DFT results

Task: estimate the LAK result for ZnSc2GeO6 in P4/mmm (on the lattice of ZnIn2GeO6).
Answer: mean density of states in a window of roughly ±0.2 eV centred on E_F 0.149 states/eV per atom

Q: What does MACE-MPA-0 (machine-learned potential) give for AuMgCaSi2 in I-4m2, No. 119 (at the lattice parameters of SrMgAuSi2)?
A: The G_VRH is 28.97 GPa, the Hill-averaged Young's modulus is 73.36 GPa, the elastic stiffness c11 is 96.83 GPa, the elastic stiffness c12 is 16.34 GPa, the elastic stiffness c13 is 33.56 GPa and the elastic stiffness c33 is 116.9 GPa.